Calculated properties

Crystal, Symmetry, Functional, Remark, ΔEf [eV/atom], experiment
orthorhombic LaYO3, Pnma, LDA, doubtful: it includes the strain energy of another functional's geometry, -3.87, -
Pt2PdTi3Ge2Si, No. 38, r2SCAN-L, -, -0.74, -
scheelite WCaO4, -, r2SCAN, -, -2.87, "formation enthalpy -1645.2 kJ/mol (scheelite, 298.15 K)"
Pb3O4, No. 135, r2SCAN+rVV10, -, -1.20, "formation enthalpy -171.7 kcal/mol (red lead, 298 K)"
TiZr2HfN4, No. 99, MS-PBEl, doubtful: it includes the strain energy of another functional's geometry, -1.65, -
VNb2TaC2, No. 156, HSE06, doubtful: it includes the strain energy of another functional's geometry, -0.65, -
Ru4CoRh3, No. 10, r2SCAN, -, 0.11, -
Ru6Hf2C, No. 225, r2SCAN, -, -0.40, -